1. SnGe9 (space group Cm): WC DOS within ~0.4 eV of EF 0.042 states/eV per atom